DFT results

1. Mg2Ga2Sn3 (P-1), on the lattice of In2Ga2Sn3: PBEsol density of states within about 0.2 eV of the Fermi level 0.427 states/eV per atom
2. cubic BPd3Yb (Pm-3m, cubic): PBEsol density 11.25 g/cm³
3. monoclinic Ag2AuIn4 (C2/m, monoclinic), fixed Pd2AuIn4 cell: PBEsol mean distance to the nearest neighbour 2.736 Å, mean distance from the Ag site to its 8 nearest neighbours 2.776 Å
4. NbIrCu4 (F-43m): PET-OMat-S (machine-learned potential) shear modulus (Hill average) 83.81 GPa, Young's modulus (Hill average) 219.3 GPa, elastic constant C11 314.6 GPa, elastic constant C12 128.3 GPa, elastic constant C44 78.12 GPa, Poisson's ratio (Hill average) 0.308
5. cubic C6FeMnN6Rb2 (Fm-3m, cubic), uniaxial [111] strain of +1%, laterally clamped: AM05 net moment 0.06 μB per atom
6. trigonal S6Se4Sn3W2 (P3m1, trigonal): HSE06 density of states within about 0.4 eV of the Fermi level 0.142 states/eV per atom
7. tetragonal dipotassium hexabromoplatinate (P4/mnc, tetragonal): PBEsol (remark: doubtful) hole mass (harmonic mean over directions) 1.115 m_e
8. orthorhombic Co3O3S2Sr2 (Pbam, orthorhombic): r2SCAN (remark: not the ground state) net moment 0.79 μB per atom
9. GeClI (Pnma): r2SCAN+rVV10 energy of formation -0.74 eV per atom
10. rhombohedral S12WY6 (R-3, rhombohedral): PBEsol hole mass (harmonic mean over directions) 0.580 m_e
11. monoclinic NbS2Se2Sn (C2/m, monoclinic), [010]–[001] shear strain: +4.5%: r2SCAN-L density of states within about 0.2 eV of the Fermi level 0.445 states/eV per atom
12. tetragonal ordered In0.75Ga0.25As0.75P0.25 (P4/mmm, tetragonal), +1.2% biaxial strain parallel to (001): SCAN density of states within about 0.2 eV of the Fermi level 0.543 states/eV per atom
13. CaVSe3 (Pnma): OFR2 density of states within about 0.4 eV of the Fermi level 0.531 states/eV per atom, spin polarisation near the Fermi level 81.50 %, largest spin moment on one atom 1.453 μB
14. rhombohedral CdCr2GeO6 (R3, rhombohedral): SevenNet-0 (machine-learned potential) elastic constant C44 65.48 GPa, Poisson's ratio (Hill average) 0.331, longitudinal speed of sound in a polycrystal 6.678 km/s, transverse speed of sound in a polycrystal 3.358 km/s, elastic Debye temperature 505.8 K
15. monoclinic Al3CoCu2HfLiSc (Pm, monoclinic): LDA density of states within about 0.2 eV of the Fermi level 0.629 states/eV per atom
16. orthorhombic FeNi2Pd6 (Fmmm, orthorhombic): PBEsol lattice constant a 3.821 Å, lattice constant b 11.01 Å, lattice constant c 11.45 Å, density 11.19 g/cm³, mean distance to the nearest neighbour 2.578 Å, shortest distance from Pd to its first shell of neighbours 2.574 Å
17. tetragonal CaPt3Sc2 (P4/mmm, tetragonal), uniaxial strain ε = +3% along [001]: r2SCAN lattice constant a 3.287 Å, lattice constant c 10.60 Å, density 10.37 g/cm³, mean distance to the nearest neighbour 2.847 Å, shortest distance from Pt to its first shell of neighbours 2.766 Å, longest distance from Pt to its first shell of neighbours 3.287 Å
18. Ba2SrCl6 (P-62m): r2SCAN elastic constant C13 26.47 GPa, elastic constant C33 56.79 GPa, elastic constant C44 20.59 GPa, Poisson's ratio (Hill average) 0.300, longitudinal speed of sound in a polycrystal 4.082 km/s, transverse speed of sound in a polycrystal 2.180 km/s
19. RuNi2Pt2Pd (P4/mmm), -1% biaxial strain in the (001) plane: PBEsol+DMFT largest lasting moment of a d shell in the paramagnet 0.352 μB, largest instantaneous moment of a d shell 1.608 μB, mass enhancement of the quasiparticles 1.787
20. Cu3SbS4 (P-43m): revTPSS density of states within about 0.2 eV of the Fermi level 0.392 states/eV per atom
21. trigonal ordered Cd0.25Mg0.5Zn0.25S (P3m1, trigonal), ordered, space group P3m1, 40% unlike pairs: HSE06 energy relative to the P3m1 order with 20% unlike pairs -0.482 meV/atom
22. tetragonal calcium wolframate (I4_1/a, tetragonal), uniaxial strain ε = -3% along [001]: MACE-MPA-0 (machine-learned potential) energy relative to the unstrained cell 3.420 meV/atom, uniaxial stress, positive in tension -2.763 GPa
23. Hf2CoNiSi2Ge2 (P1), P1 order with 50% unlike pairs: r2SCAN energy of formation -0.45 eV per atom
24. monoclinic Cs3GaO6Tl2 (C2/m, monoclinic), -0.75% biaxial strain parallel to (010): TPSS calculated band gap 1.31 eV
25. orthorhombic ordered SrS0.25Se0.75 (Cmmm, orthorhombic), fixed Ba4SSe3 cell: r2SCAN shear modulus (Hill average) 19.72 GPa, Young's modulus (Hill average) 44.72 GPa, Poisson's ratio (Hill average) 0.134, longitudinal speed of sound in a polycrystal 3.603 km/s, transverse speed of sound in a polycrystal 2.342 km/s
26. tetragonal Cd2CuIr4Mn (P4/mmm, tetragonal): PBEsol (remark: doubtful: it relaxed to a cell whose proportions differ from the given one's by over 8%) density of states within about 0.4 eV of the Fermi level 1.050 states/eV per atom, largest spin moment on one atom 2.829 μB
27. InAs (Fm-3m), on the lattice of InSb: WC calculated band gap 0.00 eV [experimental value: unstrained InAs (phase not stated): band gap 0.36 eV (direct, approximate value)]
28. orthorhombic Ag2LaSi2Sr (Pmma, orthorhombic): SevenNet-l3i5 (machine-learned potential) (remark: doubtful: it relaxed to a cell whose proportions differ from the given one's by over 8%) lowest optical phonon at the zone centre (negative if imaginary) 30.17 cm⁻¹
29. hexagonal Bi3CoCu (P6_3mc, hexagonal): r2SCAN density of states within about 0.2 eV of the Fermi level 0.737 states/eV per atom
30. tetragonal FeSiZr (P4/nmm, tetragonal): r2SCAN energy of formation -0.61 eV per atom
31. Pd7In (I4/mmm), -4.5% uniaxial strain along [001]: MACE-MPA-0 (machine-learned potential) volume 16.0 Å³ per atom
32. orthorhombic ordered Ga0.25Sc0.75N (Imm2, orthorhombic): LDA hole mass (harmonic mean over directions) 0.393 m_e